Simulation summary

Task: estimate the GFN1-xTB (tight binding) result for orthorhombic SnSi2Ge3 in F222.
Answer: volume 24.5 Å³ per atom

Q: What does MACE-MPA-0 (machine-learned potential) give for SrCo2As2 in I4/mmm?
A: The volume is 18.4 Å³ per atom.

Task: estimate the PBE+D3 result for a (111)-oriented surface of Cu (copper) (8.4 Å film).
Answer: work function 4.81 eV
As measured, the (111) surface of Cu (Fm-3m) has a work function of 4.9 eV (single crystal, (111) face, photoemission).

Q: What does PBEsol give for the (100) surface of CaCoNiAs2 in I-4m2 (8.0 Å film)?
A: The work function is 4.29 eV.

Task: estimate the PBEsol result for the trigonal In6P3SbAs2 (10-10) surface in P31m (6.4 Å film).
Answer: surface energy 0.55 J/m²

Q: What does PBE+D3 give for the wurtzite zinc sulphide (10-10) surface (10.0 Å film)?
A: The electron affinity is 3.82 eV.
In experiments on ZnS (phase not stated), the electron affinity is 3.9 eV (300 K).

Q: What does PBEsol give for the (001) surface of Ta in Im-3m (21.3 Å film)?
A: The mean distance to the nearest neighbour is 2.806 Å, the distance between the film's outermost nuclei is 19.36 Å and the shortest distance between two atoms is 2.733 Å.

Task: estimate the optB88-vdW result for the orthorhombic GaAu (001) surface in Pnma (6.5 Å film) (remark: doubtful).
Answer: density of states within about 0.2 eV of the Fermi level 0.289 states/eV per atom

Task: estimate the PBEsol result for a neutral vacant oxygen site (5-fold site) in monoclinic MgNaBO3 in C2/c (36-atom cell, from the pure elements).
Answer: formation energy 6.44 eV

Q: What does PBE give for monoclinic Sn2Cu2AgAu3 in Pm?
A: The density is 12.10 g/cm³, the mean distance to the nearest neighbour is 2.801 Å, the lattice constant a is 5.348 Å, the lattice constant b is 4.609 Å, the lattice constant c is 5.939 Å and the β of the conventional cell is 94.52 °.

Q: What does rev-vdW-DF2 give for the orthorhombic Al2CuIr (110) surface in Cmme (10.8 Å film) (remark: doubtful: it includes the strain energy of another functional's geometry)?
A: The surface energy is 1.82 J/m².

Q: What does PBEsol give for a carbon substitutional on nitrogen (next to 3 V) in hexagonal V3Al3N8 in P-6 (12.5% C)?
A: The lattice constant a is 8.142 Å, the lattice constant c is 3.071 Å, the mean distance from the doped site to its 3 nearest neighbours is 1.944 Å and the change in volume per atom is 1.521 %.

Q: What does PBE0@PBE give for tetragonal ordered BaZr0.5Hf0.5O3 in P4/mmm?
A: The calculated band gap is 5.81 eV.

Task: estimate the PBE result for neutral hydrogen at an interstitial site in w-boron nitride in P6_3mc (36-atom cell).
Answer: net spin moment of the cell 1 μB and largest spin moment on one atom 0.586 μB

Task: estimate the r²SCAN result for the orthorhombic NiPd2Co (110) surface in Pmmm (8.5 Å film).
Answer: density of states within about 0.2 eV of the Fermi level 0.944 states/eV per atom, spin polarisation near the Fermi level -73.84 % and largest spin moment on one atom 2.193 μB

Task: estimate the r²SCAN result for orthorhombic ordered AlGaMg0.5Zn0.5O4 in Imm2.
Answer: volume 9.9 Å³ per atom